Computed values

decomposition of surface-bound MoO₂Cl₂ to surface-bound MoOCl₂ and O on Mo(321) with 5.4 coadsorbed Al atoms per nm², surface cell area 1.11 nm² | harmonic transition-state theory on RPBE//rev-vdW-DF2 (remark: may be too fast, as any rise to the separated fragments isn't counted) | log10 γ at 300 °C, γ = reaction probability per gas-surface collision: 0.0
reaction Rh(acac)(cod)* → Rh(cod)* + acac* on Rh(211) precovered with 11.2 B per nm², 1.78 nm² cell, acac: acetylacetonate, cod: 1,5-cyclooctadiene | harmonic transition-state theory on RPBE//rev-vdW-DF2 (remark: may be too fast, as any rise to the separated fragments isn't counted) | log10 γ at 300 °C, γ = reaction probability per gas-surface collision: -10.4
HCOOH(ad) → CHOH(ad) + O(ad) on Cp/Ru(0001) (Cp precoverage 1.3 × 10¹⁴ cm⁻²), surface cell area 1.59 nm² | harmonic transition-state theory on optB88-vdW//rev-vdW-DF2 (remark: the same calculation in rev-vdW-DF2 missed its lab check on clean surfaces' barriers; any barrier to entering the layer is left out) | log10 of the reactive sticking coefficient at 300 °C, neglecting site blocking by the layer: -4.1